Calculated properties

PET-OMat-S (machine-learned potential) gives orthorhombic Al2AsGaP2 (Imm2) a shear modulus (Hill average) of 44.56 GPa, a Young's modulus (Hill average) of 111.4 GPa, a Poisson's ratio (Hill average) of 0.250, a Vickers hardness (empirical estimate) of 6.729 GPa, a longitudinal speed of sound in a polycrystal of 6.350 km/s and a transverse speed of sound in a polycrystal of 3.664 km/s.
MACE-MPA-0 (machine-learned potential) gives tetragonal KLaNb2O6 (P4/mmm) a shear modulus (Hill average) of 65.32 GPa, a Young's modulus (Hill average) of 174.4 GPa, an elastic constant C11 of 311.3 GPa, an elastic constant C12 of 99.52 GPa, an elastic constant C13 of 106.6 GPa and an elastic constant C33 of 338.1 GPa.
PET-MAD-S 1.6 (machine-learned potential) predicts that TiTa2NbC4 (P2/m) has a shear modulus (Hill average) of 163.9 GPa, a Young's modulus (Hill average) of 401.9 GPa, a Poisson's ratio (Hill average) of 0.226, a longitudinal speed of sound in a polycrystal of 6.646 km/s, a transverse speed of sound in a polycrystal of 3.954 km/s and an elastic Debye temperature of 587.7 K.
CHGNet 0.3.0 (machine-learned potential) predicts that rock-salt NZr has a shear modulus (Hill average) of 48.02 GPa, a Young's modulus (Hill average) of 134.3 GPa, an elastic constant C11 of 289.9 GPa, an elastic constant C12 of 185.1 GPa, an elastic constant C44 of 45.30 GPa and a Poisson's ratio (Hill average) of 0.398. Experimentally, NZr (Fm-3m) has a shear modulus of 153 GPa (rock salt, average shear modulus), a Young's modulus of 510 GPa (fcc), a C11 of 471 GPa (rock salt), a C12 of 88 GPa (rock salt), a C44 of 138 GPa (rock salt) and a Poisson's ratio of 0.25.